We ran PBEsol on rescaled r²SCAN geometries on a freestanding 0.78-nm-thick (10-11)-oriented thin film of tantalum disilicide (space group P6222, #180) (20-layer slab, Si-terminated on both sides, outermost Si–Si interlayer spacing 0.67 Å before relaxation, transport along [1-210] at 300 K) (remark: not checked against measurements) and found that its Sharvin conductance per width G_Sh/W at a Fermi-level offset of -0.2 eV is 2.73 G₀/nm, its Sharvin conductance per width G_Sh/W at a Fermi-level offset of -0.1 eV is 2.52 G₀/nm, its Sharvin conductance per width G_Sh/W at a Fermi-level offset of +0.1 eV is 1.58 G₀/nm and its Sharvin conductance per width G_Sh/W at a Fermi-level offset of +0.2 eV is 1.90 G₀/nm.
We ran r²SCAN on rescaled PBEsol geometries on a freestanding 1.19-nm-thick (0001)-oriented thin film of cobalt metal (space group P63/mmc, #194) (6 atomic layers thick, top surface covered by an ordered oxygen overlayer at 9.6 atoms nm⁻², T = 300 K, current ∥ [11-20]) (remark: not checked against measurements) and found that its Sharvin conductance per width G_Sh/W at a Fermi-level offset of -0.2 eV is 11.6 G₀/nm, its Sharvin conductance per width G_Sh/W at a Fermi-level offset of -0.1 eV is 11.4 G₀/nm, its Sharvin conductance per width G_Sh/W at a Fermi-level offset of +0.1 eV is 12.0 G₀/nm and its Sharvin conductance per width G_Sh/W at a Fermi-level offset of +0.2 eV is 12.8 G₀/nm.
When a freestanding 1.09-nm-thick (110)-oriented thin film of tantalum(III) nitride (space group Fm-3m, #225) (number of atomic layers: 7, T: 300 K, transport axis: [1-10]) is calculated with r²SCAN (remark: not checked against measurements; magnetic here, unlike the bulk, perhaps spuriously), the Sharvin conductance per width G_Sh/W at a Fermi-level offset of -0.2 eV is 8.88 G₀/nm, the Sharvin conductance per width G_Sh/W at a Fermi-level offset of -0.1 eV is 8.78 G₀/nm, the Sharvin conductance per width G_Sh/W at a Fermi-level offset of +0.1 eV is 8.11 G₀/nm and the Sharvin conductance per width G_Sh/W at a Fermi-level offset of +0.2 eV is 7.60 G₀/nm.
When a freestanding 1.07-nm-thick (11-20)-oriented thin film of IrAl3 (space group P63/mmc, #194) (number of atomic layers: 5, T: 300 K, transport axis: [1-100]) is calculated with r²SCAN (remark: not checked against measurements), the width-normalised Sharvin conductance G_Sh/W is 6.02 G₀/nm, the G_ballistic/A is 0.437 ×10¹⁵ S/m², the per-area ballistic conductance ratio (G/A)/(G/A)_bulk is 1.87 and the relative conductivity σ/σ_bulk (constant-τ approximation, same τ for both) is 1.97.